DD-r2SCANH with spin-orbit coupling run on orthorhombic CsWOF₅ in Imm2, no. 44 finished: calculated energy band gap = 9.7 eV
r²SCAN run on orthorhombic KBa₂Mn₂Bi₅ in Ama2, no. 40 finished: calculated energy band gap = 0.0 eV
r²SCAN run on cubic Ru₂ZrAl in Fm-3m, no. 225 finished: calculated energy band gap = 0.0 eV
HSE run on Cs2Pb3S4 in C2/c finished: calculated energy band gap = 2.1 eV